Simulation summary

Task: estimate the HSE06 on r²SCAN geometries result for a Zn atom (bonded to 4 O at 1.93 to 2.03 Å) in amorphous 5:1:6 indium-gallium-zinc oxide (quenched structure 5, no defects) (remark: such values missed their lab check; a learned potential made the glass).
Answer: C_Q (e²qQ/h) of ⁶⁷Zn 20.7 MHz

Task: estimate the HSE06 ΔSCF on r²SCAN+rVV10 geometries result for a surface Ge atom (bonded to 3 Ge, and to O of the adsorbate; level with the adsorbate-free surface's top heavy atom) beside reacted atomic O (turned into OH (with H from the slab, on Ge)) on Ge(100)-(2×1), with one H on each dimer atom (coverage 0.78 per nm²) (remark: a 3p hole stands in for the 3d one; other products may be lower).
Answer: EB(Ge 3d5/2) (adsorbate-free surface E_vac = 0, calibrated to one experimental line) 34.23 eV and Ge 3d5/2 chemical shift referenced to the substrate's own Ge 3d5/2 line 0.53 eV

Q: What does PBEsol ΔSCF on r²SCAN+rVV10 geometries give for a surface O atom (bonded to 2 H and Hf; donating an H bond to Cl, donating an H bond to O; 2.8 Å below the adsorbate-free surface's top heavy atom) beside reacted WCl6 (split into Cl5W (on Hf and O) and Cl (on Hf)) on amorphous HfO2 with a surface OH density of 6.7 nm⁻² (θ = 0.84 nm⁻²) (remark: its lab check passed, but had no case like this; one small patch, and a learned potential made the glass; other products may be lower)?
A: The EB(O 1s) (adsorbate-free surface E_vac = 0, calibrated to one experimental line) is 537.42 eV and the O 1s chemical shift referenced to the substrate's own O 1s line is 2.91 eV.

Task: estimate the DD-r²SCAN result for the point defect Cr_Ti in rutile TiO2 (P42/mnm) (total spin moment of 0 μB in the +2 charge state and 1 μB in the +1 charge state) (remark: depends on the cell's size; the host itself traps this carrier about as well).
Answer: (+2/+1) thermodynamic transition level above the valence band edge 0.53 eV and (+2/+1) thermodynamic transition level below the conduction band edge 2.94 eV

Task: estimate the HSE06 on r²SCAN geometries result for a Zn atom (bonded to 4 O; 2.85 Å from the defect) at interstitial H (charge -1; as a hydroxyl; nearest metals Ga at 2.5 Å, Ga at 2.7 Å, In at 2.7 Å, In at 2.7 Å and Zn at 2.8 Å) in amorphous 1:4:1 indium-gallium-zinc oxide (remark: such values missed their lab check; a learned potential made the glass; metals trap two of the electrons, and in HSE06 such forms are almost never as stable as charge +1; includes a lasting rearrangement of the glass).
Answer: C_Q (e²qQ/h) of ⁶⁷Zn 27.6 MHz

Task: estimate the RPBE//rev-vdW-DF2 result for the bond-breaking step that turns adsorbed CH3CH into adsorbed CH3C plus hydrogen adatom on Hf/N-terminated HfN(100) (remark: not checked against measurements).
Answer: energy of reaction with all species adsorbed separately 0.72 eV

Q: What does r²SCAN+rVV10 give for polar orthorhombic (Pca21) ZrO2 with uncompensated vacancies on 3.12% of the O sites (clamped to the polar phase's (001) plane at +2% biaxial strain, in its own lowest orientation, Zr32O62 cell) (remark: not checked against measurements)?
A: The energy above the polar Pca2_1 film is -5.9 meV per formula unit.

Q: What does HSE06 on r²SCAN geometries give for an In atom (neighbours O at 2.08, 2.15, 2.19, 2.42 and 2.61 Å; H at 1.75 Å; nearest metal Ga at 2.99 Å; 1.75 Å from the defect) at interstitial H (charge -1; as H on metal; nearest metals In at 1.7 Å, Ga at 1.8 Å, Ga at 2.5 Å, Zn at 3.1 Å and Ga at 3.4 Å) in amorphous 1:2:1 indium-gallium-zinc oxide (remark: such values missed their lab check, which had only other elements; a learned potential made the glass; usually not the lowest form at this charge; includes a lasting rearrangement of the glass)?
A: The ¹¹⁵In NQCC (C_Q) is -433 MHz and the quadrupole asymmetry parameter η is 0.77.

Task: estimate the rev-vdW-DF2 result for an ordered monolayer of the amine C18H39N (R-NH2 → RNH2*, R = octadecyl) on bare Al(111) (remark: not checked against measurements; a thicker slab binds a little more weakly; a small difference, which magnifies errors).
Answer: differential reaction energy per molecule from 3.63 to 4.15 molecules/nm² (negative = favorable) -1.7 eV and differential reaction energy per molecule from 4.15 to 4.84 molecules/nm² (negative = favorable) -1.4 eV

Q: What does optB88-vdW//rev-vdW-DF2 give for Mo(C6H6)2 on CO-precovered Mo(321) (6.6 CO/nm²) (in-plane cell area 1.67 nm²) (remark: the same calculation in rev-vdW-DF2 missed its lab check on clean surfaces; a bond is so stretched that an adsorbate may be little more than its pieces)?
A: The E_ads (negative if bound) is -3.37 eV.

Task: estimate the RPBE//r²SCAN+rVV10 result for the reaction La* + 3 F* + 2 CH3CN(g) → La vacancy + LaF3(CH3CN)2(g) at a top La atom (originally bonded to 9 F) on LaF3(0001) surface (surface area of 1.33 nm² per cell) (remark: not checked against measurements).
Answer: energy change of the overall reaction per etched atom 2.06 eV

Task: estimate the LAK on r²SCAN geometries result for an O atom (bonded to 4 Zn; 3.71 Å from the defect) at an O vacancy (charge +2; the missing O was bonded to 2 In and 2 Zn; nearest metals Zn at 2.0 Å, In at 2.4 Å, Zn at 2.6 Å, In at 2.9 Å and Zn at 3.3 Å) in amorphous In-Zn oxide (In:Zn = 1:5) (remark: such values missed their lab check; a learned potential made the glass).
Answer: ¹⁷O NMR quadrupolar coupling parameter C_Q -2.26 MHz

Task: estimate the r²SCAN on r²SCAN+rVV10 geometries result for the reaction Si-O + H2S → Si-SH + H-O of one molecule with one Si-O bond in organosilicate glass (SiCOH) with 25% of its bridges as Si-CH2-Si (Si32C16O48H32 model) (attack at the Si of one SiO3C1 unit, 1.62 Å bond taken as typical, leaving O shared by 2 Si with a bridging angle of 133°) (remark: not checked against measurements; the glass is a bond-switching model).
Answer: energy of the molecular precursor state relative to the gas-phase molecule plus the empty glass -0.30 eV

Task: estimate the result of a mean-field microkinetic model on optB88-vdW//rev-vdW-DF2 (worse than guessing on published processes) for thermal ALD of NiSi on Ni/Si-terminated NiSi(010) (axes b < a < c) from Ni(acac)2, then Si2H6 (doses: 10 Pa for 2 s then 100 Pa for 10 s, with 5 s purges, acac: acetylacetonate) (remark: this model missed its lab check; the precursor already loosens a ligand as it lands; the model has no sink for the precursor's carbon, so any that stays limits growth; saturation is unsure, as dense layers rebuild the surface; no growth of NiSi, with solid SiO2 favoured; that may be false, as this functional puts deposition too far uphill).
Answer: net per-cycle Ni growth at 400 °C 0.00 atoms/nm² and net per-cycle Si growth at 400 °C 0.00 atoms/nm²

Task: estimate the r²SCAN on HSE06 geometries result for the point defect Ge_La in A-La2O3 (charge -2, spin 1/2, about C1 symmetry, nucleus: Ge with 2 O at 1.94 to 1.98 Å and 1 La at 3.25 Å, part of the defect and with the most spin) (remark: this charge is never the stable one; the sign means little, as η is near 1).
Answer: ⁷³Ge NQCC (eQV_zz/h) 47.1 MHz

Q: What does r²SCAN+rVV10//rev-vdW-DF2 give for the reaction Ti(HN(CH3)2)(N(CH3)2)2Cp(NH)* → Ti(N(CH3)2)2Cp(NH)* + HN(CH3)2* on N/Ti-terminated TiN(100) (remark: the same calculation in rev-vdW-DF2 missed its lab check; only an estimate, as no saddle converged)?
A: The intrinsic activation energy of the surface step, from the adsorbed reactant is 0.30 eV.